TaAs (space group I41md) by rev-vdW-DF2 => formation enthalpy -0.50 eV/atom
Al3PNSb (space group Imm2) by PBE+D4 => formation enthalpy -0.38 eV/atom
Y3Sc2InN6 (space group Cm) by RPBE (remark: doubtful: it includes the strain energy of another functional's geometry) => formation enthalpy -1.45 eV/atom
Pd5CoSi2Ge (space group Pm) by DFT (PBE) (remark: doubtful: it includes the strain energy of another functional's geometry) => formation enthalpy -0.54 eV/atom
strontium lead tin oxide Sr2PbSnO6 (space group I4/m) by DFT-LDA => formation enthalpy -2.41 eV/atom
Ge2BiIn3Te8 (space group Pm) by DFT-LDA (remark: doubtful: it includes the strain energy of another functional's geometry) => formation enthalpy -0.03 eV/atom
bismuth indium gallium oxide Bi2InGaO6 (space group R3) by MACE-MPA-0 (machine-learned potential) => formation enthalpy -1.51 eV/atom
cobalt nickel silicide CoNiSi (space group F-43m) by DFT-LDA => formation enthalpy -0.08 eV/atom